r2SCAN run on a Ge vacancy near the interface of SiO2 on Si0.75Ge0.25(110) strained to Si, 2.6 Å into the Si0.75Ge0.25 from interface 2, at a site bonded to 4 Si (remark: one site in one model; one charge is only metastable; the same calculation in HSE06 missed its lab check) finished: thermodynamic charge-state transition energy (-1/-2) from the valence band top of Si0.75Ge0.25 = 0.74 eV